Q: What does r2SCAN+rVV10 give for the band of the antisymmetric N-H stretch of weakly hydrogen-bonded NH2 bonded to Al and Hf (one mode per cell) at the reacting site after the step N-H* + Hf(NMe2)4 → N-Hf(NMe2)3* + HNMe2 on AlN(10-10), with one NH2 on each top Al and one H on each top N (0.9 nm² cell) (remark: noisy force constants; the product may have lower forms)?
A: The bond-projected interatomic force constant in Cartesian coordinates is 38.3 eV/Å².